Computed values

compound  symmetry  method  result
CaLaZnGe  F-43m  r2SCAN  mean atomic volume 25.1 Å³ per atom
C₁₄H₁₁CsO₄  C2/c  r2SCAN+rVV10 shifted to the HSE06 gap  photon energy hν at the 1 per micron onset of direct absorption 4.87 eV; theoretical blueshift of the absorption onset from the bandgap 0.10 eV; photon energy hν at the 10 per micron onset of direct absorption 4.95 eV; direct absorption coefficient at 589 nm 0.00 per μm; limiting efficiency of a 0.5-micrometre-thick solar cell based on the direct absorption spectrum 0.0 %
Ag₇Te₂Se₂  Cm  r2SCAN  N(EF) including spin-orbit coupling 0.43 per eV per atom
NdTe₃  Cmcm  r2SCAN+rVV10  reflectance (λ = 450 nm) 32 %; reflectance (λ = 550 nm) 39 %; reflectance (λ = 633 nm) 63 %; reflectance (λ = 650 nm) 64 %
Li2PdNpO6  R3  r2SCAN  NN Li–O separation 1.98 Å; NN Pd–O separation 1.99 Å; NN Np–O separation 2.05 Å
MgV2O4  P1  r2SCAN+U  compression modulus 178 GPa
C₂₂H₃₀N₁₂O₈Zn  P1̄  HSE06  theoretical minimum direct energy gap 4.45 eV; bandgap calculated with spin–orbit coupling (SOC) 4.45 eV
Cs2Ga2Sb2O7  P-3m1  r2SCAN+SOC  valence-band spin splitting Δv 0.00 meV; valence-band spin-splitting constant 0.00 eV Å; conduction band spin-splitting energy 0.00 meV; conduction-band spin-splitting coefficient α 0.00 eV Å
ZrPtGe  F4̄3m  HSE06  theoretical energy gap 1.57 eV
Sc₂CF₂  P3̄m1  r2SCAN+rVV10  shear modulus G 63.9 GPa; Young modulus 155 GPa; Poisson coefficient 0.21; density ρ 3.82 g/cc; modulus of hydrostatic compression 58.8 GPa; elastic anisotropy (universal index) 4.5
C₉H₉N₃O₆  P1̄  r2SCAN+rVV10  NN C–H separation 1.08 Å; NN C–O separation 1.21 Å; NN O–N separation 1.22 Å; NN C–N separation 1.30 Å; nearest-neighbour C–C distance 1.34 Å
AgZn₅Al₄  C2/m  r2SCAN  electric field gradient Vzz at Ag -3.26 ×10²¹ V/m²; η of the EFG at Ag 0.85